Calculated properties

B3LYP-D4/C-PCM predicts that the second intermediate in the aqueous cleavage of the Si-O bond of Si(OH)F2-OH by HF with H3O⁺ (3 further explicit waters, etchant at 1 mol/L, its parts already together, associative path; at this point: adduct) has a silicon–oxygen separation along the bond to the leaving group of 1.846 Å.

ωB97X-D3(BJ) predicts that the gas-phase reaction Si(CH3)3(OCH3) + cyclo[NHSiH2NHSiH2] → Si(CH3)3(NHSiH2NHSiH2OCH3) (second reactant: a molecular model of a silazane ring of two Si; surface modeled: silicon nitride) has a silicon–oxygen distance across the broken bond in the product of 3.87 Å, a Mayer bond order of the broken Si-O bond in the product of 0.00, a length of the new silicon–nitrogen bond in the reaction product of 1.74 Å, a Mayer bond order (MBO) of the newly formed Si–N bond in the product of 1.02, a length of the new silicon–oxygen bond in the reaction product of 1.65 Å and a Mayer bond order (MBO) of the newly formed Si–O bond in the product of 1.11.